{"compound": "InGa₂Al₂AsP₄", "space_group": "Cm", "method": "DFT (r2SCAN)", "remark": "doubtful: it includes the strain energy of another functional's geometry", "ΔE_mix vs. Cm InGa₂Al₂As₅ and Cm InGa₂Al₂P₅ [meV atom⁻¹]": 4.245}
{"compound": "InGa2Al2As2P3", "space_group": "Cm", "method": "DFT (r2SCAN)", "remark": "doubtful: it includes the strain energy of another functional's geometry", "ΔE_mix vs. Cm InGa₂Al₂As₅ and Cm InGa₂Al₂P₅ [meV atom⁻¹]": 3.017}